Relaxed structures from a DFT study of these cases:
- (cyclopentadienyl)tris(dimethylamido)hafnium adsorbed on a full inhibitor layer of isopropanol (bound by iPrOH → C3H7O* + ½ H2; 3.4 per nm²) on bare Cu(111)
- the reaction HfCp(NMe2)3 → C11H22HfN3* + H* (by C-H scission; HfCp(NMe2)3 = (cyclopentadienyl)tris(dimethylamido)hafnium) at a full inhibitor layer of isopropanol (bound by iPrOH → C3H7O* + ½ H2; 3.4 per nm²) on bare Cu(111)
- the reaction [C3H7O]* + HfCp(NMe2)3 → NMe2* + [C3H7O]Hf(C5H5)(NMe2)2 (HfCp(NMe2)3 = (cyclopentadienyl)tris(dimethylamido)hafnium) at a full inhibitor layer of isopropanol (bound by iPrOH → C3H7O* + ½ H2; 3.4 per nm²) on bare Cu(111)
- the reaction HfCp(NMe2)3 → Hf(C5H5)(NMe2)2* + NMe2* (HfCp(NMe2)3 = (cyclopentadienyl)tris(dimethylamido)hafnium) at a full inhibitor layer of isopropanol (bound by iPrOH → C3H7O* + ½ H2; 3.4 per nm²) on bare Cu(111)
- (cyclopentadienyl)tris(dimethylamido)hafnium adsorbed on a full inhibitor layer of isopropanol (bound by iPrOH → C3H7O* + ½ H2; 3.4 per nm²), less one molecule per cell, on bare Cu(111)
- the reaction [C3H7O]* + HfCp(NMe2)3 → NMe2* + [C3H7O]Hf(C5H5)(NMe2)2 (HfCp(NMe2)3 = (cyclopentadienyl)tris(dimethylamido)hafnium) at a full inhibitor layer of isopropanol (bound by iPrOH → C3H7O* + ½ H2; 3.4 per nm²), less one molecule per cell, on bare Cu(111)
- the reaction HfCp(NMe2)3 → Hf(C5H5)(NMe2)2* + NMe2* (HfCp(NMe2)3 = (cyclopentadienyl)tris(dimethylamido)hafnium) at a full inhibitor layer of isopropanol (bound by iPrOH → C3H7O* + ½ H2; 3.4 per nm²), less one molecule per cell, on bare Cu(111)

They can include metastable forms and reference structures, such as a clean host or a free molecule. Learned potentials proposed many of the starting structures, and made any amorphous part.

A slab (C15Cu108H35O5), relaxed in r2SCAN+rVV10 with the first 54 atoms held:
163
Lattice="13.0813 0 0 -6.5407 11.3288 0 0 0 25" pbc="T T F"
Cu 2.907 0 6
Cu 7.267 0 6
Cu 11.628 0 6
Cu 0.727 1.259 6
Cu 5.087 1.259 6
Cu 9.448 1.259 6
Cu -1.454 2.518 6
Cu 2.907 2.518 6
Cu 7.267 2.518 6
Cu 0.727 3.776 6
Cu 5.087 3.776 6
Cu 9.448 3.776 6
Cu -1.454 5.035 6
Cu 2.907 5.035 6
Cu 7.267 5.035 6
Cu -3.634 6.294 6
Cu 0.727 6.294 6
Cu 5.087 6.294 6
Cu -1.454 7.553 6
Cu 2.907 7.553 6
Cu 7.267 7.553 6
Cu -3.634 8.811 6
Cu 0.727 8.811 6
Cu 5.087 8.811 6
Cu -5.814 10.07 6
Cu -1.453 10.07 6
Cu 2.907 10.07 6
Cu 1.454 0 8.056
Cu 5.814 0 8.056
Cu 10.174 0 8.056
Cu -0.727 1.259 8.056
Cu 3.634 1.259 8.056
Cu 7.994 1.259 8.056
Cu 1.454 2.518 8.056
Cu 5.814 2.518 8.056
Cu 10.174 2.518 8.056
Cu -0.727 3.776 8.056
Cu 3.634 3.776 8.056
Cu 7.994 3.776 8.056
Cu -2.907 5.035 8.056
Cu 1.454 5.035 8.056
Cu 5.814 5.035 8.056
Cu -0.727 6.294 8.056
Cu 3.634 6.294 8.056
Cu 7.994 6.294 8.056
Cu -2.907 7.553 8.056
Cu 1.454 7.553 8.056
Cu 5.814 7.553 8.056
Cu -5.087 8.811 8.056
Cu -0.727 8.811 8.056
Cu 3.634 8.811 8.056
Cu -2.907 10.07 8.056
Cu 1.454 10.07 8.056
Cu 5.814 10.07 8.056
Cu 8.721 0.003 10.106
Cu 6.527 1.242 10.074
Cu 10.891 1.24 10.132
Cu 2.172 1.251 10.07
Cu -0.021 2.523 10.138
Cu 4.351 2.504 10.072
Cu 8.715 2.505 10.098
Cu 2.173 3.766 10.103
Cu 6.544 3.782 10.107
Cu 10.887 3.757 10.085
Cu 0.006 5.023 10.098
Cu 4.339 5.017 10.1
Cu 8.714 5.019 10.134
Cu -2.198 6.305 10.134
Cu 2.169 6.267 10.099
Cu 6.547 6.283 10.09
Cu 0.002 7.531 10.142
Cu 8.712 7.539 10.089
Cu 4.368 7.557 10.103
Cu -2.173 8.799 10.093
Cu 2.152 8.793 10.101
Cu 6.535 8.801 10.14
Cu -0.012 10.041 10.096
Cu -4.389 10.068 10.106
Cu 4.36 10.058 10.09
Cu -2.176 11.302 10.102
Cu 6.525 11.315 10.092
Cu 2.905 0.014 12.125
Cu 7.242 0.009 12.094
Cu 11.611 0.007 12.125
Cu 0.76 1.251 12.095
Cu 5.072 1.259 12.129
Cu 2.931 2.47 12.102
Cu 7.209 2.484 12.102
Cu 5.069 3.732 12.122
Cu 9.419 3.78 12.124
Cu -1.462 5.031 12.068
Cu 5.06 6.262 12.087
Cu 2.905 7.544 12.097
Cu 7.245 7.564 12.125
Cu -3.643 8.833 12.068
Cu 2.877 10.049 12.092
Cu 9.375 1.174 12.192
Cu -1.398 2.503 12.185
Cu 0.713 3.705 12.179
Cu 7.193 4.946 12.193
Cu 2.977 5.004 12.167
Cu -3.586 6.292 12.184
Cu 0.718 6.306 12.168
Cu -1.485 7.51 12.193
Cu 5.025 8.727 12.19
Cu 0.794 8.815 12.204
Cu -5.743 10.085 12.199
Cu -1.498 10.136 12.151
O 10.14 2.497 13.504
O 1.485 4.994 13.514
O 7.964 6.277 13.504
O -0.752 8.868 13.5
O 5.781 10.046 13.508
H 12.496 1.008 14.828
H 8.062 3.521 14.798
H -2.696 4.8 14.788
H 5.842 7.154 14.823
H 8.07 8.608 14.776
H 3.657 11.023 14.78
H -0.175 11.102 14.818
C 10.041 2.679 14.919
H 2.927 3.192 14.879
C 1.641 4.917 14.935
C 7.882 6.465 14.919
C -0.879 9.067 14.912
C 5.649 10.209 14.923
H 8.09 1.772 15.035
H 1.204 2.803 14.986
H -1.23 3.838 15.007
H 3.676 5.596 14.957
H 2.491 6.903 14.998
H -3.479 7.749 14.955
H 3.713 9.269 14.983
H 0.896 0.077 15.068
H 6.015 5.413 15.083
H -1.917 9.378 15.098
H 1.091 9.901 15.137
H -1.239 6.963 15.213
C 12.922 0.14 15.345
C 8.579 2.708 15.319
C 1.977 3.493 15.334
C 10.804 3.931 15.308
C 6.43 6.39 15.346
C 8.56 7.771 15.284
C 4.179 10.208 15.295
H 10.519 1.813 15.395
H 0.676 5.2 15.378
H 8.431 5.64 15.391
C 2.711 5.899 15.372
H 6.131 9.344 15.398
C 0.055 10.176 15.355
H 0.438 7.471 15.461
C -0.604 7.756 15.618
H 12.848 0.3 16.423
H 8.466 2.85 16.397
H 2.067 3.404 16.419
H -2.321 4.107 16.386
H 6.323 6.539 16.424
H -4.546 7.946 16.363
H 4.043 10.328 16.373
H -0.043 10.362 16.428
H 2.791 5.937 16.461
H -0.785 7.84 16.693

A slab (C26Cu108H58HfN3O5, net moment 0.5 μB), relaxed in r2SCAN+rVV10 with the first 54 atoms held:
201
Lattice="13.0813 0 0 -6.5407 11.3288 0 0 0 30" pbc="T T F"
Cu 2.907 0 6
Cu 7.267 0 6
Cu 11.628 0 6
Cu 0.727 1.259 6
Cu 5.087 1.259 6
Cu 9.448 1.259 6
Cu -1.454 2.518 6
Cu 2.907 2.518 6
Cu 7.267 2.518 6
Cu 0.727 3.776 6
Cu 5.087 3.776 6
Cu 9.448 3.776 6
Cu -1.454 5.035 6
Cu 2.907 5.035 6
Cu 7.267 5.035 6
Cu -3.634 6.294 6
Cu 0.727 6.294 6
Cu 5.087 6.294 6
Cu -1.454 7.553 6
Cu 2.907 7.553 6
Cu 7.267 7.553 6
Cu -3.634 8.811 6
Cu 0.727 8.811 6
Cu 5.087 8.811 6
Cu -5.814 10.07 6
Cu -1.453 10.07 6
Cu 2.907 10.07 6
Cu 1.454 0 8.056
Cu 5.814 0 8.056
Cu 10.174 0 8.056
Cu -0.727 1.259 8.056
Cu 3.634 1.259 8.056
Cu 7.994 1.259 8.056
Cu 1.454 2.518 8.056
Cu 5.814 2.518 8.056
Cu 10.174 2.518 8.056
Cu -0.727 3.776 8.056
Cu 3.634 3.776 8.056
Cu 7.994 3.776 8.056
Cu -2.907 5.035 8.056
Cu 1.454 5.035 8.056
Cu 5.814 5.035 8.056
Cu -0.727 6.294 8.056
Cu 3.634 6.294 8.056
Cu 7.994 6.294 8.056
Cu -2.907 7.553 8.056
Cu 1.454 7.553 8.056
Cu 5.814 7.553 8.056
Cu -5.087 8.811 8.056
Cu -0.727 8.811 8.056
Cu 3.634 8.811 8.056
Cu -2.907 10.07 8.056
Cu 1.454 10.07 8.056
Cu 5.814 10.07 8.056
Cu 4.353 2.506 10.048
Cu 8.721 0.004 10.105
Cu 6.522 1.249 10.08
Cu 10.892 1.239 10.133
Cu 2.18 1.256 10.076
Cu -0.022 2.521 10.134
Cu 8.721 2.506 10.093
Cu 2.18 3.762 10.113
Cu 6.534 3.782 10.12
Cu 10.888 3.757 10.086
Cu 0.006 5.022 10.094
Cu 4.341 5.011 10.111
Cu 8.715 5.019 10.134
Cu -2.199 6.305 10.133
Cu 2.171 6.268 10.095
Cu 6.548 6.283 10.09
Cu 0 7.531 10.14
Cu 8.711 7.537 10.089
Cu 4.368 7.56 10.101
Cu -2.174 8.799 10.092
Cu 2.153 8.793 10.099
Cu 6.533 8.8 10.144
Cu -0.011 10.042 10.093
Cu -4.392 10.064 10.101
Cu 4.361 10.056 10.089
Cu -2.172 11.313 10.114
Cu 6.527 11.312 10.087
Cu 7.242 0.011 12.093
Cu 11.613 0.001 12.115
Cu 0.759 1.249 12.088
Cu 2.931 2.465 12.131
Cu 7.24 2.487 12.091
Cu 9.425 3.782 12.124
Cu -1.461 5.029 12.067
Cu 5.064 6.268 12.086
Cu 2.91 7.549 12.098
Cu 7.246 7.566 12.125
Cu -3.641 8.83 12.066
Cu 2.876 10.051 12.089
Cu -3.645 11.318 12.113
Cu 9.382 1.174 12.196
Cu 5.084 1.264 12.163
Cu -1.405 2.501 12.185
Cu 0.711 3.696 12.17
Cu 5.073 3.744 12.171
Cu 2.968 5.029 12.168
Cu 7.199 4.957 12.196
Cu -3.588 6.29 12.186
Cu 0.715 6.3 12.159
Cu -1.488 7.505 12.191
Cu 5.027 8.731 12.202
Cu 0.796 8.809 12.188
Cu -5.749 10.081 12.202
Cu -1.486 10.126 12.155
H 4.343 2.521 13.112
O 10.128 2.506 13.533
O 1.467 4.979 13.519
O 7.963 6.305 13.532
O -0.725 8.839 13.52
O 5.775 10.063 13.539
H 4.122 0.311 14.451
H 12.256 1.106 14.653
H 8.031 3.575 14.779
H -2.7 4.825 14.786
H 8.019 8.655 14.773
H 0.225 10.94 14.761
H 3.559 10.938 14.755
C 10.004 2.711 14.936
C 1.554 4.94 14.94
C 7.875 6.512 14.937
H 2.478 6.89 14.913
H 5.831 7.195 14.857
C -0.764 9.032 14.927
C 5.614 10.308 14.931
H 0.729 0.368 15.01
H 8.05 1.826 15.033
H 2.77 3.166 14.959
H -1.254 3.848 15.049
H -3.509 7.84 14.974
H 3.768 9.206 15.042
H 5.673 1.619 15.087
H 1.039 2.849 15.056
H 6.01 5.454 15.098
H 3.612 5.554 15.115
H 1.305 9.586 15.102
H -1.747 9.465 15.172
C 12.746 0.339 15.262
C 8.536 2.764 15.315
C 10.776 3.958 15.327
H 0.577 5.25 15.335
H -1.347 6.98 15.255
C 8.528 7.837 15.296
C 0.324 10.011 15.33
C 4.148 10.197 15.308
C 3.683 0.265 15.446
H 10.454 1.845 15.441
C 1.832 3.52 15.396
H 8.436 5.704 15.429
C 2.62 5.919 15.399
C 6.423 6.429 15.372
H 0.382 7.305 15.451
H 6.171 9.528 15.474
C -0.617 7.7 15.634
H -3.676 10.908 15.616
H 4.858 2.941 15.918
C 5.239 1.923 16.042
H 12.614 0.593 16.318
N 4.152 1.01 16.433
H 8.413 2.918 16.392
H -2.37 4.149 16.403
H -4.597 8.016 16.375
H 0.279 10.244 16.397
H 4.001 10.356 16.38
H 1.902 3.458 16.488
H 2.586 6.066 16.483
H 6.322 6.569 16.452
H -0.754 7.81 16.715
H 6.017 1.926 16.807
H -5.17 10.617 16.986
H 3.613 4.614 17.777
C -4.815 10.757 17.994
H -3.134 9.302 18.139
H 4.907 3.496 18.222
H -0.775 10.533 18.363
Hf 3.592 1.088 18.519
C 3.986 3.966 18.579
C -3.748 10.057 18.609
H 7.232 0.123 18.698
H 0.374 1.014 18.753
H 1.343 4.266 18.774
C 1.189 0.329 18.934
N 2.996 2.968 18.974
C -0.295 11.182 19.102
N 5.437 1.028 19.364
H 4.26 4.604 19.431
C 1.826 3.618 19.52
H 1.093 2.888 19.859
C -3.631 10.525 19.941
H -0.129 10.587 20.013
C 1.925 0.197 20.137
H 7.014 2.242 20.068
C 6.03 1.864 20.383
H 2.094 4.255 20.375
H 5.39 2.719 20.601
H -2.908 10.194 20.671
H 1.77 0.761 21.045
H 6.183 1.308 21.321

A slab (C26Cu108H58HfN3O5), relaxed in r2SCAN+rVV10 with the first 54 atoms held:
201
Lattice="13.0813 0 0 -6.5407 11.3288 0 0 0 30" pbc="T T F"
Cu 2.907 0 6
Cu 7.267 0 6
Cu 11.628 0 6
Cu 0.727 1.259 6
Cu 5.087 1.259 6
Cu 9.448 1.259 6
Cu -1.454 2.518 6
Cu 2.907 2.518 6
Cu 7.267 2.518 6
Cu 0.727 3.776 6
Cu 5.087 3.776 6
Cu 9.448 3.776 6
Cu -1.454 5.035 6
Cu 2.907 5.035 6
Cu 7.267 5.035 6
Cu -3.634 6.294 6
Cu 0.727 6.294 6
Cu 5.087 6.294 6
Cu -1.454 7.553 6
Cu 2.907 7.553 6
Cu 7.267 7.553 6
Cu -3.634 8.811 6
Cu 0.727 8.811 6
Cu 5.087 8.811 6
Cu -5.814 10.07 6
Cu -1.453 10.07 6
Cu 2.907 10.07 6
Cu 1.454 0 8.056
Cu 5.814 0 8.056
Cu 10.174 0 8.056
Cu -0.727 1.259 8.056
Cu 3.634 1.259 8.056
Cu 7.994 1.259 8.056
Cu 1.454 2.518 8.056
Cu 5.814 2.518 8.056
Cu 10.174 2.518 8.056
Cu -0.727 3.776 8.056
Cu 3.634 3.776 8.056
Cu 7.994 3.776 8.056
Cu -2.907 5.035 8.056
Cu 1.454 5.035 8.056
Cu 5.814 5.035 8.056
Cu -0.727 6.294 8.056
Cu 3.634 6.294 8.056
Cu 7.994 6.294 8.056
Cu -2.907 7.553 8.056
Cu 1.454 7.553 8.056
Cu 5.814 7.553 8.056
Cu -5.087 8.811 8.056
Cu -0.727 8.811 8.056
Cu 3.634 8.811 8.056
Cu -2.907 10.07 8.056
Cu 1.454 10.07 8.056
Cu 5.814 10.07 8.056
Cu 10.891 1.228 10.112
Cu 2.185 1.265 10.092
Cu 6.541 1.253 10.12
Cu -0.009 2.505 10.059
Cu 4.351 2.487 10.117
Cu 8.72 2.504 10.096
Cu 2.185 3.774 10.097
Cu 6.549 3.772 10.12
Cu 10.893 3.788 10.135
Cu -0.016 5.033 10.124
Cu 4.329 5.028 10.082
Cu 8.707 5.016 10.134
Cu -2.203 6.26 10.12
Cu 6.531 6.28 10.095
Cu 0.008 7.516 10.082
Cu 8.706 7.528 10.083
Cu 4.349 7.563 10.114
Cu -2.183 8.829 10.071
Cu 2.179 8.791 10.065
Cu 6.529 8.794 10.145
Cu -4.398 10.064 10.088
Cu -0.007 10.062 10.093
Cu 4.368 10.053 10.1
Cu -2.168 11.322 10.094
Cu 2.167 11.322 10.117
Cu 6.526 11.306 10.086
Cu 2.149 6.256 10.168
Cu 0.707 3.705 12.05
Cu -1.477 7.593 12.007
Cu 0.722 1.244 12.078
Cu -1.42 2.485 12.091
Cu 5.084 3.777 12.079
Cu 5.03 6.279 12.091
Cu 7.238 7.563 12.128
Cu -3.634 8.83 12.059
Cu 0.743 8.754 12.077
Cu 2.884 10.007 12.081
Cu -3.653 11.32 12.082
Cu 0.78 11.275 12.142
Cu 11.615 0.015 12.156
Cu 9.48 1.188 12.159
Cu 5.065 1.285 12.173
Cu 2.895 2.463 12.169
Cu 7.231 2.531 12.159
Cu 9.481 3.779 12.151
Cu 2.894 5.047 12.22
Cu 7.199 5.019 12.187
Cu -3.592 6.299 12.163
Cu 2.865 7.522 12.165
Cu 5.015 8.728 12.212
Cu -1.484 10.018 12.161
Cu -5.754 10.077 12.184
Cu -1.44 5.002 12.273
Cu 0.681 6.28 12.296
O 8.747 2.462 13.547
O -0.678 11.271 13.541
O 8.028 6.395 13.588
O 5.796 10.046 13.553
O 2.564 3.714 13.716
N -0.538 5.706 13.983
H -1.606 7.522 14.029
H 0.43 3.902 14.462
H 5.076 4.164 14.539
H 4.2 1.773 14.612
H -3.476 8.259 14.562
H -5.104 8.916 14.616
C -1.16 6.79 14.714
H 10.398 0.067 14.793
H -0.274 0.972 14.909
C 0.085 4.842 14.899
H 5.982 7.269 14.912
H 0.646 9.36 14.867
H 3.582 9.655 14.913
H 1.554 10.867 14.89
H 2.522 1.466 15.047
C 8.822 2.501 14.962
H 10.982 2.596 14.985
C 3.081 3.546 15.004
H 7.6 4.24 15.04
H 10.176 4.171 14.996
C 8.072 6.794 14.953
C 5.653 10.236 14.955
H -2.725 10.819 15.038
C -0.584 11.122 14.952
H 4.028 5.476 15.065
C -4.433 8.19 15.081
H 6.701 2.736 15.213
C 4.28 4.43 15.245
H -5.493 11.156 15.18
H 8.8 1.468 15.338
C 3.389 2.089 15.277
H 1.047 5.323 15.305
H -0.441 7.342 15.341
H -1.768 9.355 15.254
C 0.681 10.364 15.306
C 4.195 10.479 15.289
C 0.004 0.043 15.422
H 6.018 0.8 15.389
C 10.128 3.149 15.388
H -1.963 6.421 15.372
C 7.621 3.25 15.496
H 8.731 6.087 15.485
H 5.978 9.314 15.455
C -1.817 10.418 15.491
H 6.334 5.703 15.64
C 6.681 6.728 15.559
H 2.297 3.86 15.734
H -0.607 4.572 15.767
H 3.298 7.313 15.914
H 1.546 7.424 16.024
H -4.285 8.469 16.13
H 3.699 1.916 16.313
H 4.663 4.314 16.264
H 0.801 10.278 16.391
H 4.041 10.58 16.368
H -0.089 0.181 16.503
H 10.197 3.178 16.481
H 7.652 3.352 16.585
H 6.67 7.182 16.556
C 2.464 7.392 16.623
H -1.889 10.529 16.578
H 1.193 2.108 16.824
H 2.546 8.359 17.137
Hf 0.771 5.214 17.42
H -2.665 6.864 17.485
N 2.463 6.281 17.574
C 1.038 2.728 17.693
H 4.564 6.214 17.654
H -0.968 8.629 17.686
H -2.221 5.184 17.771
H -1.181 2.783 17.854
N -0.632 6.566 17.953
C -2.031 6.209 18.099
C -0.22 3.088 18.241
H 3.106 3.255 18.302
C 3.698 6.271 18.325
H 0.633 8.207 18.321
C -0.423 7.945 18.351
C 2.044 3.32 18.484
H 3.802 7.195 18.912
H 3.737 5.426 19.01
H -2.365 6.307 19.143
C 0.011 3.907 19.371
H -0.789 8.118 19.374
C 1.413 4.064 19.512
H -0.743 4.356 19.998
H 1.906 4.647 20.276

A slab (C26Cu108H58HfN3O5), relaxed in r2SCAN+rVV10 with the first 54 atoms held:
201
Lattice="13.0813 0 0 -6.5407 11.3288 0 0 0 30" pbc="T T F"
Cu 2.907 0 6
Cu 7.267 0 6
Cu 11.628 0 6
Cu 0.727 1.259 6
Cu 5.087 1.259 6
Cu 9.448 1.259 6
Cu -1.454 2.518 6
Cu 2.907 2.518 6
Cu 7.267 2.518 6
Cu 0.727 3.776 6
Cu 5.087 3.776 6
Cu 9.448 3.776 6
Cu -1.454 5.035 6
Cu 2.907 5.035 6
Cu 7.267 5.035 6
Cu -3.634 6.294 6
Cu 0.727 6.294 6
Cu 5.087 6.294 6
Cu -1.454 7.553 6
Cu 2.907 7.553 6
Cu 7.267 7.553 6
Cu -3.634 8.811 6
Cu 0.727 8.811 6
Cu 5.087 8.811 6
Cu -5.814 10.07 6
Cu -1.453 10.07 6
Cu 2.907 10.07 6
Cu 1.454 0 8.056
Cu 5.814 0 8.056
Cu 10.174 0 8.056
Cu -0.727 1.259 8.056
Cu 3.634 1.259 8.056
Cu 7.994 1.259 8.056
Cu 1.454 2.518 8.056
Cu 5.814 2.518 8.056
Cu 10.174 2.518 8.056
Cu -0.727 3.776 8.056
Cu 3.634 3.776 8.056
Cu 7.994 3.776 8.056
Cu -2.907 5.035 8.056
Cu 1.454 5.035 8.056
Cu 5.814 5.035 8.056
Cu -0.727 6.294 8.056
Cu 3.634 6.294 8.056
Cu 7.994 6.294 8.056
Cu -2.907 7.553 8.056
Cu 1.454 7.553 8.056
Cu 5.814 7.553 8.056
Cu -5.087 8.811 8.056
Cu -0.727 8.811 8.056
Cu 3.634 8.811 8.056
Cu -2.907 10.07 8.056
Cu 1.454 10.07 8.056
Cu 5.814 10.07 8.056
Cu 10.891 1.228 10.113
Cu 2.185 1.266 10.093
Cu 6.541 1.253 10.12
Cu -0.009 2.506 10.06
Cu 4.351 2.488 10.118
Cu 8.721 2.505 10.097
Cu -2.188 3.789 10.136
Cu 2.185 3.775 10.098
Cu 6.55 3.772 10.12
Cu -0.015 5.032 10.124
Cu 4.33 5.028 10.082
Cu 8.708 5.017 10.134
Cu -2.202 6.261 10.121
Cu 6.531 6.28 10.096
Cu 0.008 7.516 10.082
Cu 8.707 7.529 10.084
Cu 4.35 7.564 10.115
Cu -2.182 8.829 10.072
Cu 2.179 8.792 10.065
Cu 6.529 8.795 10.146
Cu -4.397 10.065 10.089
Cu -0.006 10.063 10.093
Cu 4.369 10.054 10.1
Cu -2.167 11.323 10.094
Cu 2.167 11.323 10.118
Cu 6.527 11.307 10.086
Cu 2.15 6.257 10.167
Cu -1.477 7.594 12.009
Cu 0.723 1.244 12.08
Cu -1.42 2.486 12.092
Cu 0.706 3.705 12.051
Cu 5.084 3.778 12.079
Cu 5.03 6.279 12.092
Cu 7.238 7.564 12.129
Cu -3.634 8.83 12.059
Cu 0.744 8.754 12.077
Cu 2.885 10.008 12.081
Cu -3.652 11.321 12.082
Cu 0.78 11.275 12.142
Cu 11.615 0.015 12.156
Cu 9.48 1.188 12.159
Cu 5.065 1.286 12.175
Cu 2.895 2.465 12.169
Cu 7.232 2.532 12.159
Cu 9.481 3.779 12.153
Cu 2.893 5.048 12.22
Cu 7.199 5.02 12.187
Cu -3.592 6.3 12.163
Cu 2.867 7.523 12.164
Cu 5.015 8.729 12.212
Cu -1.484 10.019 12.161
Cu -5.754 10.078 12.184
Cu -1.441 5.004 12.278
Cu 0.682 6.279 12.29
O 8.746 2.46 13.548
O -0.679 11.268 13.543
O 8.029 6.394 13.587
O 5.798 10.047 13.553
O 2.561 3.716 13.718
N -0.535 5.706 13.985
H -1.566 7.545 14.03
H 0.429 3.902 14.466
H 5.072 4.181 14.533
H 4.2 1.779 14.603
H -3.469 8.253 14.558
H -5.095 8.915 14.615
C -1.145 6.798 14.715
H 10.395 0.06 14.791
H -0.278 0.973 14.909
C 0.081 4.841 14.902
H 5.987 7.272 14.917
H 0.646 9.355 14.858
H 3.585 9.647 14.916
H 1.558 10.86 14.889
C 8.818 2.499 14.963
H 10.977 2.589 14.987
C 3.081 3.551 15.004
H 7.596 4.239 15.035
H 10.175 4.166 15
C 8.077 6.793 14.953
C 5.654 10.236 14.954
C -0.58 11.119 14.955
H 2.529 1.469 15.062
H 4.019 5.487 15.067
C -4.424 8.187 15.079
H -2.723 10.825 15.051
H 6.696 2.735 15.206
C 4.277 4.441 15.243
H -5.494 11.16 15.18
H 8.794 1.466 15.338
C 3.397 2.095 15.278
H 1.041 5.324 15.314
H -1.771 9.357 15.259
C 0.684 10.356 15.303
C 4.196 10.475 15.288
C 0.003 0.045 15.421
H 6.026 0.796 15.391
C 10.125 3.144 15.391
H -1.965 6.442 15.359
H -0.423 7.327 15.357
C 7.615 3.249 15.492
H 8.736 6.084 15.484
H 5.982 9.315 15.454
C -1.814 10.42 15.498
H 6.338 5.705 15.645
C 6.688 6.73 15.563
H 2.298 3.861 15.738
H -0.61 4.576 15.771
H 3.324 7.312 15.939
H 1.575 7.455 16.076
H -4.273 8.467 16.128
H 3.722 1.927 16.31
H 4.664 4.323 16.26
H 0.805 10.263 16.387
H 4.042 10.578 16.368
H -0.092 0.183 16.503
H 10.195 3.171 16.484
H 7.641 3.352 16.582
H 6.679 7.185 16.558
H -1.879 10.529 16.586
C 2.501 7.395 16.66
H 1.199 2.087 16.836
H 2.609 8.35 17.192
Hf 0.798 5.198 17.428
H -2.638 6.849 17.487
N 2.491 6.266 17.592
C 1.053 2.708 17.706
H 4.593 6.195 17.668
H -0.944 8.616 17.693
H -2.192 5.169 17.765
H -1.166 2.778 17.88
N -0.605 6.553 17.955
C -2.003 6.193 18.098
C -0.2 3.078 18.261
H 3.127 3.222 18.304
C 3.728 6.239 18.342
H 0.655 8.196 18.333
C -0.4 7.932 18.358
C 2.067 3.295 18.491
H 3.833 7.15 18.947
H 3.767 5.379 19.008
H -2.339 6.285 19.142
C 0.043 3.898 19.387
H -0.77 8.102 19.38
C 1.446 4.045 19.521
H -0.704 4.352 20.018
H 1.947 4.625 20.281
